slab model of the orthorhombic Pca21 ZrO2 (010) surface (free-standing, 6 cation layers), 2 Al_Zr (top cation layer) + 1 V_O per 2×1 cell, cell area 54 Å², clean slab, polar axis ∥ [001] by r²SCAN+rVV10 (remark: this method missed its lab check; the doped film is only metastable with the dopants in the middle; includes a rearrangement of a face with the dopants in the middle) => segregation energy relative to the film center (negative = favorable) -0.490 eV per Al
antipolar o-HfO2 (001) film (Pbca, freestanding, 6 cation layers thick), bare surfaces, (hkl) referred to 10.0 × 5.2 × 5.0 Å, 1 Al-for-Hf substitution and 1 H interstitial per 52 Å² cell, dopants in the second cation layer by r²SCAN on r²SCAN+rVV10 geometries (remark: the same calculation in r2SCAN+rVV10 missed its lab check; includes a lasting rearrangement of the host; includes a move of the H to the surface) => segregation energy relative to the film center (negative = favorable) -1.740 eV per Al